{"formula": "Au2In6Sn", "sg": "P-3m1", "xc": "r²SCAN", "remark": "doubtful", "density of states within about 0.4 eV of the Fermi energy [states/eV per atom]": 0.309}